Computed values

Crystal; Symmetry; System; Functional; Result
Ba₂Cu₂STeSe; Cm, no. 8; -1% (001) biaxial strain; hybrid DFT (HSE06); "calculated minimum direct energy gap 1.841 eV; strain-induced change in total energy 1.139 meV per atom; average in-plane stress (σ_xx + σ_yy)/2 (tensile > 0) -0.706 GPa"
beryllium zinc sulfide (BeZn₃S₄); I4̄2m, no. 121; -; PET-OMat-S+D3(BJ) (machine-learned potential); "lowest optical-branch frequency at the BZ center (negative for an imaginary mode) 98.46 1/cm; mean phonon thermal conductivity κ_ph at a temperature of 300 K 18.63 W/m-K; κ_L perpendicular to c at 300 K 19.03 W/m-K; c-axis lattice thermal conductivity at 300 K 17.83 W/m-K; average lattice thermal conductivity of the isotopically pure crystal at 300 K 19.92 W/m-K"
intermetallic Zr₅Cr; Cmmm, no. 65; -; DFT (r2SCAN); lowest optical-branch frequency at the BZ center (negative for an imaginary mode) 39.90 1/cm
NiAs-type ScTe; P63/mmc; +2% biaxial strain in the (11-20) plane; DFT (r2SCAN); atomic volume 26.2 Å³/atom
CrB-type yttrium monosilicide; -; [010] axis strained uniaxially by -1.5%; hybrid DFT (HSE06); "electronic density of states near the Fermi level (within about 0.2 eV) 0.415 states/eV per atom; average v_F 5.524 10⁵ m/s; strain-induced change in total energy 3.062 meV per atom; applied uniaxial stress (σ > 0 for tension) -3.117 GPa"
Sb₂Ga₃BP₆; Pmm2, no. 25; -; PBEsol+D3; electronic density of states near the Fermi level (within about 0.4 eV) 0.146 states/eV per atom
normal spinel magnesium orthostannate; Fd3̄m, no. 227; -; DFT (LDA); calculated band-gap energy 2.00 eV
cesium sodium osmium oxide (CsNaOsO₄); I4̄, no. 82; -1% (100) biaxial strain; DFT (r2SCAN); low-frequency dielectric constant 4.4